DFT results

- gas-phase abstraction Ru(chd)(CO)3 + Br → Ru(cyclo[CH2CHCHCHCHCH])(CO)3 + HBr, chd: 1,3-cyclohexadiene: ωB97X-D3(BJ) q_Hirshfeld(Ru) in product 1 0.27 e, Br-H bond length in the second product (bond formed by the reaction) 1.42 Å, Mayer bond order (MBO) of the newly formed Br–H bond in the second product 0.99, Br Hirshfeld charge (product 2) -0.10 e
- the gas-phase abstraction Ru(C2H5)Cp(CO)2 + O → Ru(C2H4)Cp(CO)2 + OH: ωB97X-D3(BJ) q_Hirshfeld(Ru) in product 1 0.32 e, O-H bond length in the second product (bond formed by the reaction) 0.98 Å, Mayer bond order (MBO) of the newly formed O–H bond in the second product 0.99, O Hirshfeld charge (product 2) -0.17 e